DFT results

When SrFeN (P4/nmm) is calculated with r2SCAN+SOC, the magnetic moment is 1.02 μB/atom.